In3GaAl2N6 (space group R3), Si substituting for Ga, 1 in 4
functional: r²SCAN
substitution energy: -0.02 eV

tetragonal Au1 Ir2 Zn3 (space group P4/mmm), point defect Al_Zn (next to 4 Au, 4 Ir and 6 Zn), 1 in 12
functional: r²SCAN
remark: doubtful
density of states within about 0.4 eV of the Fermi level: 0.243 states/eV per atom

monoclinic Ga6 Se1 Te5 (space group Cm), nanosheet, 1 layer
functional: HSE06+D3
remark: doubtful
electron affinity: 3.30 eV

tetragonal Al3 Rh1 Ru2(110) surface (space group P4/mmm), 8.4 Å film
functional: r2SCAN-L
work function: 4.66 eV